We ran HSE06 on r²SCAN geometries on an O atom (neighbours Ga at 1.92 Å (which has 3 O), Zn at 2.09 Å (4 O), In at 2.22 Å (4 O), In at 2.25 Å (5 O); 2.49 Å from the defect) at an O vacancy holding one H (charge +1; as H on metal; the missing O was bonded to 2 In and 1 Ga; nearest metals Ga at 1.7 Å, In at 2.0 Å, In at 2.4 Å, Ga at 3.3 Å and Zn at 3.8 Å) in low-density non-crystalline InGaZnO4 (mass density 4.75 g/cm³) (remark: such values missed their lab check; a learned potential made the glass) and found that its ¹⁷O quadrupole coupling constant (C_Q) is 3.47 MHz and its η (EFG) is 0.57.